First-principles data

| Crystal | Space group | System | Method | Remark | Result |
|---|---|---|---|---|---|
| monoclinic W8ZnN9 | Cc, #9 | middle pair | N12 | doubtful: the average over energy may be far from the value at the Fermi level itself, and can even change the other way | mean density of states in a window of roughly ±0.4 eV centred on E_F 0.408 states/eV per atom |
| hexagonal Pb3Th5 | P6_3/mcm, #193 | Ga substitutional on Pb (Ga_Pb), 1 out of 12 | r2SCAN meta-GGA | - | a 9.516 angstrom; unit-cell parameter c 6.517 angstrom; ⟨d⟩ from the doped site to its 11 NNs 3.413 angstrom; relative change in mean atomic volume -0.894 % |
| tetragonal SnIn2Au4Sb (100) surface | I4/mmm, #139 | 14.0 Å thick film | HISS | - | work function 4.35 eV |
| tetragonal GaPd7As2 (100) surface | I4/mmm, #139 | 7.9 Å thick film | TM | doubtful: it includes the strain energy of another functional's geometry | specific surface energy 1.36 J/m^2 |
| rhombohedral Ga2Zn2LaCa2 (11-20) surface | R-3m, #166 | 6.6 Å thick film | r2SCAN+D3(BJ) | doubtful: it includes the strain energy of another functional's geometry | specific surface energy 1.15 J/m^2 |
| cubic Sn2Ir | Fm-3m, #225 | In substitutional on Sn (In_Sn), 1 out of 16 | r2SCAN meta-GGA | - | mean density of states in a window of roughly ±0.4 eV centred on E_F 0.417 states/eV per atom |
| 1T-SiTe2 | - | Ag substitutional on Si (Ag_Si), 1 out of 9 | vdW-DF-C09 | - | mean density of states in a window of roughly ±0.4 eV centred on E_F 0.418 states/eV per atom |
| monoclinic SnNiAuIn (010) surface | C2/m, #12 | 6.2 Å thick film | HSE06 hybrid DFT | doubtful: it includes the strain energy of another functional's geometry | specific surface energy 0.95 J/m^2 |
| LuCuZnAs2 | P3m1 | neutral Cu interstitial, 30-atom cell, from the pure elements | SevenNet-0 (machine-learned potential) | - | formation energy 0.66 eV |
| C15 Cr2Nb | Fd-3m, #227 | Zr substitutional on Cr (Zr_Cr), 1 out of 16 | N12 | - | mean density of states in a window of roughly ±0.4 eV centred on E_F 1.072 states/eV per atom |
| B13C2 | R-3m | In substituting for B (next to 2 C), 1 in 26 | BEEF-vdW | - | mean density of states in a window of roughly ±0.4 eV centred on E_F 0.119 states/eV per atom |
| NaLiRu2O6 | C2 | - | DFT (PBEsol) | - | calculated electronic band gap 0.00 eV |
| hexagonal Ni6YGe6 (10-11) surface | P6/mmm, #191 | 7.7 Å thick film | HSE06 hybrid DFT | - | calculated electronic band gap 0.00 eV |
| monoclinic Sc5S7 | C2/m, #12 | - | r2SCAN meta-GGA | - | a 12.05 angstrom; b-axis lattice constant 3.581 angstrom; unit-cell parameter c 11.07 angstrom |
| monoclinic Zn2Cd4S5Te | Cm, #8 | neutral Cd vacancy defect (Vac_Cd) (site 1 of 4), 24-atom supercell, referenced to the pure elements | DFT (PBEsol) | doubtful: it relaxed to a cell whose proportions differ from the given one's by over 8% | formation energy 3.33 eV |
| triclinic La6Ge3I5 | P-1, #2 | Cl substitutional on I (Cl_I) (site 2 of 3), 1 out of 10 | HSE06 hybrid DFT | - | mean density of states in a window of roughly ±0.4 eV centred on E_F 0.206 states/eV per atom |
| HoTiGe | P4/nmm | (001) surface, 7.6 Å film | r2SCAN meta-GGA | doubtful: the cell isn't fully relaxed | work function 2.53 eV |
| rhombohedral YLi2O6I (11-20) surface | R-3, #148 | 5.1 Å thick film | r2SCAN meta-GGA | - | specific surface energy 1.34 J/m^2 |
| CaMgLaAg | P4mm | (110) surface, 10.6 Å film | r2SCAN+SOC | - | work function 3.02 eV |
| monoclinic NiPdY4 | C2/c, #15 | - | GAM | - | mean density of states in a window of roughly ±0.4 eV centred on E_F 1.309 states/eV per atom |
| cubic Ru3V | Pm-3m, #221 | - | PET-OMat-S (machine-learned potential) | - | V/N 13.7 A^3/atom |
| cubic InCu2Zr (110) surface | Fm-3m, #225 | 4.5 Å thick film | r2SCAN meta-GGA | - | specific surface energy 1.48 J/m^2 |
| ZnCo2O4 | I41/amd | Ir substituting for Co, 1 in 8 | vdW-DF2 | doubtful: it includes the strain energy of another functional's geometry | substitution energy 1.65 eV |
| orthorhombic InAl3O4 | Amm2, #38 | - | r2SCAN meta-GGA | - | density ρ 3.857 g/cm^3; mean nearest-neighbour distance 1.932 angstrom; a 5.063 angstrom; b-axis lattice constant 5.062 angstrom; unit-cell parameter c 8.726 angstrom; avg. distance from In to its 4 NNs 2.232 angstrom |